Calculated properties

SiO2(101) (α-cristobalite, 4.9 single silanols/nm²), reaction O-SiH(OH)2* + H2O → O-Si(OH)3* + H2 (co-reactant's ligand exchange; following O-H* + SiH(NMe2)3 → O-SiH(NMe2)2* + HNMe2 and then O-SiH(NMe2)2* + H2O → O-SiH(NMe2)(OH)* + HNMe2 and then O-SiH(NMe2)(OH)* + H2O → O-SiH(OH)2* + HNMe2; the grafted Si is bonded to one O of the surface), 1.63 nm² supercell by HSE06-D3(BJ)//r2SCAN+rVV10 with a CCSD(T) cluster correction (remark: not checked against measurements) => adsorption energy E_ads of the reactant (negative = exothermic) -0.74 eV, E(separated products) − E(separated reactants) -0.86 eV, relative energy of the adsorbed product state before desorption (separated reactants = 0) -0.97 eV, desorption energy E_des of the gaseous product 0.11 eV